Crystal  Symmetry  System  Method  Remark  Result
single oxygen vacancy near the interface between (100)-oriented orthorhombic Hf₀.₅Zr₀.₅O₂ and the amorphous SiO₂ beneath it  -  at a depth of 0.6 Å in amorphous SiO₂ from interface 1  TASK  one site in one model; shallow levels aren't counted; includes a wider rearrangement of the stack  stable charge with the Fermi level at the VBM of orthorhombic Hf0.5Zr0.5O2 2 e; stable charge with the Fermi level at the CBM of orthorhombic Hf0.5Zr0.5O2 0.00 e
α-cristobalite SiO2(101) with 4.9 single silanols per nm²  -  band of the bend of OH bonded to Si (the lower in wavenumber of 2 such; one mode per cell) at the reacting site after the step O-SiMe3* + ZrCp(NMe2)3 → O-Zr(C5H5)(NMe2)2* + SiMe3(NMe2) (earlier: SiMe3(NMe2) binds at O-H and loses NMe2 as HNMe2), 1.6 nm² cell  rev-vdW-DF2  not checked against measurements; the product may have lower forms  infrared intensity (per cell, field normal to the surface) 0.1 km/mol
interstitial H atom in the vicinity of the a-HfO₂/a-Al₂O₃ interface  -  1.0 Å inside a-Al₂O₃ from interface 1, coordinated by 1 O (q = +1) or by 1 Al and 1 Hf (q = -1)  TASK  one site in one model; the H stays a proton, with its electrons on the stack's own atoms; the same calculation in HSE06 missed its lab check  effective correlation energy U (charge 0) -3.53 eV
HfZrO₄  Pc, No. 7  Ta-on-Hf substitution neighboring a La-on-Hf substitution, ordered alloy, ground-state structure in each charge state  DD-r2SCAN  not checked against measurements  transition level above valence band (0/-1) 5.21 eV; pressure coefficient of the transition level's height above the valence band (0/-1) 18 meV/GPa; pressure coefficient of the transition level's depth below the conduction band (0/-1) -4 meV/GPa
NiSi  Pnma, No. 62  vacancy-assisted Os migration, replacing nickel, paired with a nickel vacancy, b the shortest and c the longest axis  r²SCAN  -  Bader charge of Os (at the transition state) -1.62 e; magnetic moment of Os (at the transition state) 0 μB; relaxation volume (at the transition state) 4.0 Å³; shortest Os-Si distance (at the transition state) 2.29 Å; shortest Os-Ni distance (at the transition state) 2.68 Å
HCOOH(ads) → HCOO(ads) + H(ads) on Ru(0001) at a CH₂CHCHCH₂ precoverage of 2.0 nm⁻²  -  cell cross-section 1.02 nm^2  harmonic transition-state theory on rev-vdW-DF2  this method missed its lab check on clean surfaces' barriers; any barrier to entering the layer is left out  log10 of the reaction probability per collision from the gas (300 °C, if the layer doesn't block it) 0.0
lone Re ad-atom on Rh(100)  -  -  PBEsol  the same calculation in r2SCAN+rVV10 missed its lab check on metal adatoms; the adatom is metastable, as it's lower once it enters or rearranges the surface  adsorption energy from the free atom (negative if bound) -7.095 eV
unpassivated (0001) face of hexagonal La₂O₃  -  ordered monolayer of the amine C10H6F17N (R-NH2 → RNH2*, R = 1H,1H,2H,2H-perfluorodecyl)  rev-vdW-DF2  this kind of calculation missed its lab check  packing density with the lowest energy per molecule (out of 2.49, 2.99 and 3.74) 2.99 molecules/nm²